DFT results

Ni8Si (space group I4/mmm, No. 139), substitutional Fe on the Ni site (Fe(Ni)) (next to 11 Ni and 1 Si), sublattice concentration 1/24 / GGA-PBEsol / mean density of states in a window of roughly ±0.4 eV centred on EF 1.261 states/eV per atom / spin polarisation near the Fermi level -27.44 % / M_tot per cell 9.098 μB / maximum spin magnetic moment on a single atom 2.646 μB
HfW3Mo4N8 (space group Pm) / r²SCAN / mean density of states in a window of roughly ±0.4 eV centred on EF 0.352 states/eV per atom
RuRhAlSi (space group F-43m), neutral Al vacancy, 32-atom cell / SCAN / mean density of states in a window of roughly ±0.4 eV centred on EF 0.140 states/eV per atom
NiCoMn2 (space group I-4m2, No. 119), substitutional Fe on the Mn site (Fe(Mn)) (site 1 of 2), sublattice concentration 1/16 / GGA-PBEsol (remark: doubtful) / mean density of states in a window of roughly ±0.4 eV centred on EF 1.067 states/eV per atom / spin polarisation near the Fermi level -18.01 % / M_tot per cell 10.14 μB / maximum spin magnetic moment on a single atom 2.418 μB
LaSc3Zn4 (space group P4/mmm), Ta substituting for Sc (site 2 of 3), 1 in 12 / HSE06 / mean density of states in a window of roughly ±0.4 eV centred on EF 0.615 states/eV per atom
Co4PtNi4 (space group I4/mmm), neutral Co vacancy, 27-atom cell / BEEF-vdW / mean density of states in a window of roughly ±0.4 eV centred on EF 1.137 states/eV per atom / spin polarisation near the Fermi level -64.04 % / M_tot per cell 27.29 μB / maximum spin magnetic moment on a single atom 1.811 μB
Ru6Ge2Si (space group P-62m, No. 189) / optPBE-vdW / mean density of states in a window of roughly ±0.4 eV centred on EF 1.261 states/eV per atom
VZnO3 (space group Pnma, No. 62) / r2SCAN+D3(BJ) / mean density of states in a window of roughly ±0.4 eV centred on EF 0.218 states/eV per atom / spin polarisation near the Fermi level 99.80 % / maximum spin magnetic moment on a single atom 0.895 μB
SnAu3Sb2 (space group I4/mmm, No. 139) / HISS / mean density of states in a window of roughly ±0.4 eV centred on EF 0.348 states/eV per atom
La2MnPd3Sb4 (space group C222), Sn substituting for Sb (site 2 of 3), 1 in 12 / r²SCAN (remark: not the ground state) / mean density of states in a window of roughly ±0.4 eV centred on EF 0.387 states/eV per atom / spin polarisation near the Fermi level -8.69 % / M_tot per cell 13.52 μB / maximum spin magnetic moment on a single atom 4.194 μB
pentatungsten trisilicide (space group C2/c, No. 15), substitutional Re on the W site (Re(W)) (6-fold site), sublattice concentration 1/20 / r2SCAN+SOC / mean density of states in a window of roughly ±0.4 eV centred on EF 0.572 states/eV per atom
YLa2Sb2 (space group P4/mbm, No. 127), substitutional Si on the Sb site (Si(Sb)), sublattice concentration 1/16 / SG4 / mean density of states in a window of roughly ±0.4 eV centred on EF 0.896 states/eV per atom
La3Pt2NiIn3 (space group P-62m) / WC / mean density of states in a window of roughly ±0.4 eV centred on EF 0.699 states/eV per atom
WZrGe (space group Pnma, No. 62), neutral vacant Ge site (Va(Ge)), simulation box of 24 atoms / MS1 / mean density of states in a window of roughly ±0.4 eV centred on EF 0.462 states/eV per atom
Zr4BN2 (space group Cmcm, No. 63), substitutional F on the N site (F(N)), sublattice concentration 1/12 / r²SCAN / mean density of states in a window of roughly ±0.4 eV centred on EF 0.378 states/eV per atom
CrAl5 (space group C2/c), Mo substituting for Cr, 1 in 6 / GGA-PBEsol / mean density of states in a window of roughly ±0.4 eV centred on EF 0.355 states/eV per atom
In3TiZr3Se8 (space group R-3m, No. 166), neutral Ne in an interstitial position (Ne(i)), simulation box of 30 atoms / r2SCAN+D3(BJ) / mean density of states in a window of roughly ±0.4 eV centred on EF 0.534 states/eV per atom
Ga4Pt2Pd2La3 (space group Immm, No. 71) / mBEEF / mean density of states in a window of roughly ±0.4 eV centred on EF 0.652 states/eV per atom
orthorhombic lanthanum titanium trioxide (space group Pnma, No. 62), substitutional Sr on the La site (Sr(La)), sublattice concentration 1/8 / OFR2 / mean density of states in a window of roughly ±0.4 eV centred on EF 0.453 states/eV per atom
Pt9YMg2 (space group P4/mmm, No. 123), substitutional Sn on the Mg site (Sn(Mg)), sublattice concentration 1/4 / r²SCAN / mean density of states in a window of roughly ±0.4 eV centred on EF 0.669 states/eV per atom
Ir5W4Ta (space group P4/mmm, No. 123) / r2SCAN+SOC / mean density of states in a window of roughly ±0.4 eV centred on EF 0.504 states/eV per atom
LaTi3O7 (space group P21/m), S substituting for O (site 5 of 7), 1 in 28 / HSE06 (remark: doubtful: the average over energy may be far from the value at the Fermi level itself, and can even change the other way) / mean density of states in a window of roughly ±0.4 eV centred on EF 0.030 states/eV per atom
Co5Rh3Ru4 (space group P3m1, No. 156), substitutional Pd on the Ru site (Pd(Ru)) (site 1 of 4), 25% Pd doping / revTPSS / mean density of states in a window of roughly ±0.4 eV centred on EF 1.218 states/eV per atom / spin polarisation near the Fermi level -3.73 % / M_tot per cell 8.697 μB / maximum spin magnetic moment on a single atom 1.804 μB
V2Hf3Ge3 (space group P63/mcm, No. 193) / BLYP / mean density of states in a window of roughly ±0.4 eV centred on EF 0.639 states/eV per atom